Calculated properties

crystal & symmetry & system & method & remark & result \\
\hline
In$_2$GaP$_2$As & No. 164 & - & HISS & - & electronic density of states near the Fermi level (within about 0.4 eV) 0.346 states/eV per atom \\
ScPtSn & - & thin film exposing the (10$\bar{1}$0) face, ~8 Å thick & DFT-HSE06 & - & electron work function 4.76 eV \\
Sc$_3$Sb$_2$Te & - & thin film exposing the (010) face, slab thickness ca. 12 Å, Miller indices {110} in the underlying cubic lattice, Bi substitution at the outermost Sb positions & optB88-vdW & - & electronic density of states near the Fermi level (within about 0.2 eV) 0.703 states/eV per atom \\
AlCl3 & R-3 & sheet, 4 layers & HLE17 & - & E$_{vac}$ − E$_{CBM}$ 3.52 eV \\
CuIn2S2Se2 & C2 & As substituting for Se, 1 in 10 & DFT-r2SCAN & - & unit cell dimension a 7.512 Å; b-axis length 11.79 Å; c lattice constant 5.429 Å; atomic volume change ΔΩ/Ω$_0$ -0.640 % \\
Sr2AuGa4Ge3 & P-4m2 & - & DFT-PBEsol & - & electronic density of states near the Fermi level (within about 0.4 eV) 0.312 states/eV per atom \\
LaCoGe3 & I4mm & (100) surface, 4.3 Å film & HSE03 & - & electron work function 4.18 eV \\
WTiO4 & I41md & (110) surface, 7.1 Å film & DFT-HSE06 & doubtful: it includes the strain energy of another functional's geometry & surface formation energy 0.78 J/m^2 \\
Cu$_3$FeS$_4$ & No. 121 & - & DFT-HSE06 & - & maximum local spin moment 3.714 μ_B \\
Hf2Sn2PtSe10 & - & sheet & DFT-r2SCAN & - & unit cell dimension a 3.786 Å; b-axis length 32.42 Å; out-of-plane distance between the outermost atoms 3.242 Å \\
RhGaSb & No. 216 & - & vdW-DF-C09 & - & electronic density of states near the Fermi level (within about 0.4 eV) 0.404 states/eV per atom \\
HfTa2C2 & Immm & neutral C interstitial, 35-atom cell, from the pure elements & r2SCAN+SOC & doubtful: it includes the strain energy of another functional's geometry & E$_f$ -1.56 eV \\